Computed values

formula; symmetry; system; method; remark; result
Al3Cu2AgO6; C2/m; (001) biaxial strain, ε_∥ = -1.5%, ε_⊥ = 0; DFT (PBEsol); -; average electron effective mass 0.66 mₑ
2H-AlCuO2; P63/mmc; -; DFT (r2SCAN); -; "Hill shear modulus 88.43 GPa; modulus of elasticity (Hill average) 229.4 GPa; C11 319.0 GPa; C12 81.43 GPa; C13 90.83 GPa"
Heusler TiCo2Sn; Fm-3m; -; DFT (PBEsol); doubtful; "density of states N(E) averaged over approximately E_F ± 0.2 eV 0.346 states/eV per atom; spin polarisation in the vicinity of the Fermi level 59.33 %"
TiHfY2O7; Cm; (010) plane strained biaxially by -2%; DFT (PBE); -; "longest Ti bond length in the first coordination shell 1.922 angstrom; lattice strain perpendicular to the (010) planes 2.695 %"
Ru3VZr2Si3; Amm2; uniaxial strain ∥ [100]: -3%; PET-OMat-S (machine-learned potential); -; "strain energy per atom 7.020 meV atom⁻¹; applied uniaxial stress (σ > 0 for tension) -4.630 GPa"
W3NbSe8; Imm2; uniaxial strain ∥ [001]: -3%; GFN1-xTB (tight binding); -; volume per atom 18.1 A^3/atom
NbYO4; P21/c; -; DFT (r2SCAN); -; Y-site bond length averaged over the 6 nearest neighbours 2.264 angstrom
Ru3NbTaTi; Pmm2; at a pressure of 8 GPa; DFT (PBEsol); -; "longest Nb bond length in the first coordination shell 3.231 angstrom; volume change -2.952 %"